First-principles data

## NdNiAl2 (Cmcm), +2% uniaxial strain along [001]
PET-OMat-S (machine-learned potential) results
strain energy E_s: 2.041 meV/atom
σ (uniaxial, tension positive): 1.710 GPa

## cubic AuIn2 (Fm-3m), [001], [110] shear strain component = +1.8%
HISS results
strain energy E_s: 1.153 meV/atom
shear stress: 0.714 GPa

## hexagonal Pd3Co (P63/mmc), under biaxial strain of +0.75% in the (0001) plane
MEAM (force field) results
strain energy E_s: 2.138 meV/atom
avg. in-plane stress (+ = tension): 3.264 GPa

## orthorhombic Al5As4Sb (Imm2), under biaxial strain of +3.6% in the (001) plane
LDA results
strain energy E_s: 18.10 meV/atom
avg. in-plane stress (+ = tension): 3.313 GPa

## chalcopyrite silver aluminum sulfide (I-42d), [110], [001] shear strain component = +1.5%
PET-OMAD-S (machine-learned potential) results
strain energy E_s: 0.326 meV/atom
shear stress: 0.332 GPa

## monoclinic CoNiCu3 (Cm), [001], [010] shear strain component = +1.8%
EAM (force field) results
strain energy E_s: 1.041 meV/atom
shear stress: 1.606 GPa

## Pb6S2SeTe3 (Pmmm), -0.75% biaxial strain in the (001) plane
PBEsol results
strain energy E_s: 1.033 meV/atom
avg. in-plane stress (+ = tension): -0.738 GPa

## monoclinic TeSe3O8 (Pm), -1% strain applied along the [010] axis
PET-OMAD-S+D3(BJ) (machine-learned potential) results
strain energy E_s: 0.568 meV/atom
σ (uniaxial, tension positive): -1.341 GPa

## tetragonal MnFe2MgN (P4/mmm), +2% (001) biaxial strain, out-of-plane dimension fixed
LDA results
strain energy E_s: 11.94 meV/atom
avg. in-plane stress (+ = tension): 8.560 GPa

## Co2Ga2Ge (P-3m1), -2% biaxial strain in the (0001) plane
PET-OMat-S (machine-learned potential) results
strain energy E_s: 10.19 meV/atom
avg. in-plane stress (+ = tension): -6.028 GPa

## orthorhombic Rb4O8ICl3 (Imm2), +2% strain applied along the [010] axis
PET-OMAD-S (machine-learned potential) results
strain energy E_s: 0.506 meV/atom
σ (uniaxial, tension positive): 0.344 GPa

## Sn2Ge2Si3 (R3m), +1.6% biaxial strain in the (0001) plane
PBEsol results
strain energy E_s: 5.122 meV/atom
avg. in-plane stress (+ = tension): 2.174 GPa